Simulation summary

Calculations on the reaction Ru(chd)(CO)2* + H2 → RuH(CO)2(chd·H)* (and then RuC8H10O2 leaves to the gas) on methylated amorphous SiO2 (a model of SiOCH), with 2.8 Si-CH3 and 1.4 OH per nm², carrying the product of Ru(chd)(CO)3 → Ru(chd)(CO)2* + CO (1.45 nm² cell) with rev-vdW-DF2//r2SCAN+rVV10 (remark: not checked against measurements; one patch of a glass that a learned potential made; the slab may have a lower form) yield an activation barrier (from the adsorbed state) of 0.37 eV, a transition-state energy (relative to the separated reactants) of 0.28 eV, a largest barrier from a minimum on the path itself of 0.62 eV, a reaction energy (from the separated reactants to the adsorbed products) of -0.50 eV, a reaction energy (from the separated reactants to the separated products) of 0.11 eV and a desorption energy of the gaseous product of 0.60 eV.